First-principles data

NiCo3Si2 [Amm2, orthorhombic] | DFT (PBE) | net moment 0.21 μB per atom
Sn5Ge7 [P3, trigonal] | GFN1-xTB (tight binding) (remark: without LO-TO splitting) | top optical phonon 248 cm⁻¹
ScInGa2O6 [R3], +1.5% biaxial strain in the (0001) plane, other dimensions held | DFT (r2SCAN) | mean distance to the nearest neighbour 1.991 Å | shortest distance from In to its first shell of neighbours 2.139 Å | longest distance from In to its first shell of neighbours 2.263 Å
Al2SeS, atomically thin sheet, on the lattice of Ga2SeS | HSE06@PBE (remark: doubtful) | electron affinity 3.72 eV
TiMo2SiC4 [P3m1], P3m1 order with 30% unlike pairs | MS2 (remark: doubtful: it includes the strain energy of another functional's geometry) | energy of formation 0.30 eV per atom
TiZrHf2O8 [P2, monoclinic] | SevenNet-l3i5 (machine-learned potential) | volume 13.7 Å³ per atom
GeSc2Te4 [I-4m2, tetragonal] | PET-MAD-S 1.6 (machine-learned potential) | energy of formation -0.95 eV per atom
gallium selenide, atomically thin sheet, +1.6% biaxial strain in its plane | LAK (remark: without LO-TO splitting) | top optical phonon 308 cm⁻¹